{"compound": "zinc-blende GaN", "space_group": "F-43m", "method": "DFT-r2SCAN", "crystal density [g/cm^3]": 6.09, "ΔE vs. competing phases [meV/atom]": 7, "cohesive energy of the solid [eV per atom]": 4.43, "measured": "density = 6.095 g/cm³ (zincblende); GaN (wurtzite, P63mc): cohesive energy = 4.48 eV per atom"}
{"compound": "GaSiO3", "space_group": "#1", "method": "DFT-r2SCAN", "crystal density [g/cm^3]": 3.25, "ΔE vs. competing phases [meV/atom]": 113, "cohesive energy of the solid [eV per atom]": 5.61}
{"compound": "Cu2O3 (copper sesquioxide)", "space_group": "#167", "method": "r2SCAN+U", "crystal density [g/cm^3]": 6.18, "ΔE vs. competing phases [meV/atom]": 168}
{"compound": "Cr2B3", "space_group": "#63", "method": "DFT-r2SCAN", "crystal density [g/cm^3]": 5.63, "ΔE vs. competing phases [meV/atom]": 11, "cohesive energy of the solid [eV per atom]": 5.48, "N(E_F) [per eV per atom]": 0.45, "measured": "density = 5.6 g/cm³ (orthorhombic)"}